We ran HSE06 on r²SCAN geometries on an O atom (neighbours Zn at 1.88 Å (which has 4 O), Zn at 1.91 Å (4 O), In at 2.13 Å (5 O); 2.81 Å from the defect) at an O vacancy (charge +1; the missing O was bonded to 1 Ga and 3 Zn; nearest metals Zn at 1.8 Å, Zn at 2.1 Å, Zn at 2.3 Å, Ga at 2.7 Å and Zn at 2.9 Å) in amorphous In-Ga-Zn oxide (In:Ga:Zn = 1:3:6) (remark: a learned potential made the glass; this form is never the stable one in HSE06) and found that its s-orbital spin population in the atom's PAW sphere is 0.006 electrons and its p spin population ρp inside the atom's PAW sphere is 0.042 electrons.
When CCN(ads) → CN(ads) + C(ads) on Si-terminated Mo3Si(110) is calculated with rev-vdW-DF2, the TS bond distance of the cleaving C–C bond is 1.78 Å, the absolute value of the transition-state imaginary frequency, frozen slab is 359 1/cm, the net atomic Bader charges summed over the adsorbate in the transition state is -1.77 e and the zero-point vibrational energy correction to the forward reaction barrier is -0.09 eV.
When Cl in an interstitial position (Cl_i) in Al7BN8 in Cm (chemically ordered alloy) is calculated with HSE, the nearest-neighbour Cl–B distance, charge state -1 is 1.79 Å.
We ran r²SCAN+rVV10 on HfCl4 adsorbed on a full inhibitor layer of butylphosphonic acid (bound by BuPO3H2 + H* → PC4H10O3* + H2; 5.1 per nm²), less one molecule per cell, on Si(100)-(2×1), with one H on each dimer atom (1.18 nm² cell) and found that its minimum Hf(molecule)–O(inhibitor) distance is 2.20 Å and its Δz of the precursor's Hf from the undisturbed layer's top heavy atom, positive above it is -2.1 Å.
When a short-circuited IrO2(100)/Hf0.5Zr0.5O2(001)/IrO2(100) capacitor with a polar Pca2_1 film and O-terminated electrodes (8 cation planes thick, ordered alloy, rutile IrO2 strained to fit the film, abrupt single-domain model, polarization counted from cubic fluorite, polarized from bottom to top, with one O vacancy in the outermost layer at the top interface, one per 79 Å², neutral cell, planes counted from the interface that the polarization points away from) is calculated with r²SCAN+rVV10 (remark: not checked against measurements; the film became distorted at an interface), the mean net Bader charge on the cations of cation layer 1 is 2.65 e, the mean net Bader charge on the cations of cation layer 2 is 2.67 e, the mean net Bader charge on the cations of cation layer 3 is 2.68 e, the mean net Bader charge on the cations of cation layer 4 is 2.67 e, the mean net Bader charge on the cations of cation layer 5 is 2.67 e and the mean net Bader charge on the cations of cation layer 6 is 2.67 e.
We ran r²SCAN ΔSCF on r²SCAN+rVV10 geometries on an O atom (bonded to H and C, and to Hf of the surface) of intact adsorbed hexafluoroacetylacetone (enol) on clean m-HfO2(-111) (surface coverage 0.76 nm⁻²) (remark: its lab check passed, but had no case like this; at best metastable, as a reacted form is lower) and found that its O 1s core ionization energy (relative to the vacuum level of the surface with no adsorbate, calibrated using one experimental peak) is 539.14 eV, its O 1s binding energy shift relative to the substrate peak is 3.66 eV, its initial-state O 1s chemical shift referenced to the substrate signal is 2.28 eV and its final-state relaxation term in BE(O 1s) − BE(substrate O 1s) is 1.38 eV.
We ran PBE0-D3(BJ)//ωB97X-D3(BJ) on gaseous BaI2 (name: barium diiodide) (remark: not checked against measurements; probably a little low, as the bonds to iodine come out too short) and found that its vertical EA is 1.06 eV and its anion vertical electron detachment energy (VEDE) is 1.17 eV.
When gaseous IrOBr2⁻ (triplet, anion of: dibromooxoiridium) is calculated with ωB97X-D3(BJ), the vibrational zero-point energy is 0.105 eV.
When o-ZrO2 (Pca2₁, polar) (stress-free, lowest unconstrained path found for polarization reversal in 32 formula units) is calculated with DFT-LDA (remark: not checked against measurements; its saddle is one of uniform reversal), the activation barrier for ferroelectric switching is 38.3 meV per formula unit.
When a free-standing rutile (P42/mnm) TiO2(110) slab with 4 cation layers (2×1 slab, coverage of 1 NH3 per 38 Å² on each face) is calculated with r²SCAN+rVV10 (remark: not checked against measurements), the average nearest-neighbour bond length in cation plane 1 counted inwards from the surface (mean of upper and lower faces) is 1.933 Å and the average nearest-neighbour bond length in cation plane 2 counted inwards from the surface (mean of upper and lower faces) is 1.943 Å.
When Ni(iPr-amd) adsorbed on Si-terminated NiSi2(111) (iPr-amd: N,N'-diisopropylacetamidinate) is calculated with rev-vdW-DF2 (remark: this method missed its lab check), the ΔE_form (ref. Ni(s), CH4(g), NH3(g), H2(g)) is 4.59 eV.
When the elementary step BHCl2* + * → BCl2* + H* on Mo(111) is calculated with rev-vdW-DF2 (remark: not checked against measurements), the reaction energy at infinite separation of the adsorbed species is 0.39 eV.
When the reaction Si-O + HCl → Si-Cl + H-O of one molecule with one Si-O bond in F-doped silicon oxide (SiOF) with 7 at.% F (amorphous Si36F8O68 model) (single 1.62 Å bond picked for low TS energy, attacked Si 4-fold coordinated by O, leaving O 2-fold coordinated by Si, bond angle at that O 131°) is calculated with r²SCAN+rVV10 (remark: this method missed its lab check on reaction energies; the glass is a bond-switching model), the Gibbs free energy of reaction at 25 °C with each gas at 1 bar is 1.26 eV, the Gibbs free energy of reaction at 400 °C with each gas at 1 bar is 1.82 eV and the Gibbs free energy of reaction at 900 °C with each gas at 1 bar is 2.54 eV.
We ran harmonic transition-state theory on optB88-vdW//rev-vdW-DF2 on the reaction CCHCH2CCCH2CH2CHO* + O* → CCHCH2CCCH2CH2CO* + OH* on the Ru(0001) surface (remark: the same calculation in rev-vdW-DF2 missed its lab check on barriers; a lower path, on which other bonds change too, may exist) and found that its log10 of the forward reaction rate per site in s⁻¹ at unit coverages and 200 °C is -3.8, its log10 of the forward reaction rate per site in s⁻¹ at unit coverages and 300 °C is -0.8, its log10 of the forward reaction rate per site in s⁻¹ at unit coverages and 400 °C is 1.3 and its log10 kb (s⁻¹ per site, unit coverages) at 300 °C is 0.4.
We ran DFT-LDA on perovskite SrTiO3 with 1 Zr for Ti in 4 formula units ((001) film at 0% biaxial strain, space group P1, pseudocubic axes a ≤ b, single domain at 0 K and fixed strain) (remark: the same calculation in r2SCAN+rVV10 missed its lab check; for one orientation of the dopants; the cell is polar, so this may be a frozen ferroelectric's response; its symmetry isn't settled; omits the quantum motion that keeps real SrTiO3 non-polar) and found that its average static dielectric constant is 94.9, its static dielectric constant perpendicular to the film is 58.9, its εa(0) is 98.0, its static dielectric tensor component εbb is 128 and its c-axis static dielectric constant is 58.8.
We ran B2GP-PLYP-D3(BJ)//ωB97X-D3(BJ) on the gas-phase dissociation PMe → P + CH3 (remark: not checked against measurements) and found that its bond dissociation energy D_0 is 2.65 eV.
When a free-standing (110) film of 6 cation layers cut from tetragonal (P42/nmc) Hf0.5Zr0.5O2 (indexed on a 3.6 × 3.6 × 5.2 Å cell, Hf and Zr in alternate planes, with 1 × (O added as a peroxide) on each face per 26 Å² cell) is calculated with PBEsol on r²SCAN+rVV10 geometries (remark: not checked against measurements; it may have no barrier to the lower form; only metastable), the γ_surf (mean of both faces, relative to the crystal and free O2 at 0 K) is 1.70 J/m2, the relative energy ΔE taking the bulk m-phase (P21/c) and isolated O2 at 0 K as zero is 569.9 meV per cation, the oxygen adsorption energy E_ads per adatom in the peroxo configuration, with respect to the clean film and O2 (exothermic if negative) is -0.269 eV and the absolute vacuum-level difference between the two surfaces is 0.07 eV.
We ran HSE on an O vacancy near the interface of amorphous SiO2 on amorphous InGaZnO4 (model 2) (2.9 Å into the amorphous SiO2 from interface 1, at a site bonded to 2 Si) (remark: one site in one model; a metastable level; the defect moves or rebonds away from this site; includes a wider rearrangement of the stack; the carrier is trapped on other atoms nearby; not converged with the cell's size; this method missed its lab check) and found that its (+1/0) charge transition level above the VBM of amorphous InGaZnO4 is 1.91 eV, its separation between the amorphous InGaZnO4 conduction-band edge and the +1/0 trap level, EC − Et is 0.71 eV, its (+1/0) charge transition level above the VBM of amorphous SiO2 is 3.23 eV and its separation between the amorphous SiO2 conduction-band edge and the +1/0 trap level, EC − Et is 4.25 eV.
When gaseous 4-NCC6H4NH2 (name: 4-aminobenzonitrile) is calculated with r²SCAN-D4//ωB97X-D3(BJ) (remark: this method's mean absolute error is over its lab check's limit), the vertical IP is 8.19 eV.
We ran PBE0-D3(BJ) on a saddle from the learned potential OrbMol-v2 on the gas-phase conversion of TaCl5 to Ta(SiH3)Cl4 via silylation by Si2H6 with release of SiH3Cl (remark: not checked against measurements; DFT didn't confirm this saddle) and found that its relative electronic energy ΔE of the singlet TS (separated reactants as zero) is 113.4 kJ mol⁻¹.
We ran LAK ΔSCF on r²SCAN geometries on an O atom (neighbours Ga at 1.85 Å (which has 4 O), Zn at 2.06 Å (4 O), In at 2.08 Å (5 O)) in amorphous mixed oxide of indium, gallium and zinc in the atomic proportions 3:1:2 (sample 6, generated by quenching, no defect introduced) (remark: not checked against measurements; a learned potential made the glass) and found that its XPS chemical shift ΔEb of the O 1s level relative to its mean in the defect-free film is 0.33 eV.
We ran HSE06 (relaxed in HSE06) on F on O's site in amorphous Ga2O3 (at an O site originally bonded to Ga at 1.83 Å, Ga at 1.90 Å, Ga at 1.93 Å, Fermi level at the conduction band minimum, against ½F2 and ½O2) (remark: a learned potential made the glass; not checked against measurements; one site in one model; includes a lasting rearrangement of the glass) and found that its energy of formation for charge state -1 is 0.60 eV.
We ran r²SCAN on a Ga atom (bonded to 5 O; 3.50 Å from the defect) at an O vacancy holding one H (charge +1; as H on metal; the missing O was bonded to 3 Ga; nearest metals Ga at 1.8 Å, Ga at 2.0 Å, Ga at 2.0 Å, Zn at 3.2 Å and Ga at 3.4 Å) in gallium zinc oxide (amorphous, 5 Ga per 1 Zn) (remark: such values missed their lab check; a learned potential made the glass; includes a lasting rearrangement of the glass) and found that its ⁷¹Ga NMR quadrupolar coupling parameter C_Q is 36.7 MHz and its quadrupolar asymmetry is 0.08.
We ran r²SCAN+rVV10 on the reaction Si-Si + HF → Si-F + H-Si of one molecule with one Si-Si bond in Si-rich a-SiN:H with 13 at.% H (Si52N56H16 model) (attack on Si bonded to 3 N and 1 Si at one representative 2.33 Å bond, displacing Si bonded to 2 N and 2 Si at 102°, 111° and 134° to the breaking bond) (remark: not checked against measurements; the glass is a bond-switching model) and found that its energy of the pre-reaction complex relative to the gas-phase molecule and the bare glass is -0.49 eV.